Calculated properties

Compound, Space group, Theory, Computed E_g (direct) [eV]
trigonal KYMg2Se4, P-3m1, HSE06 hybrid DFT, 3.33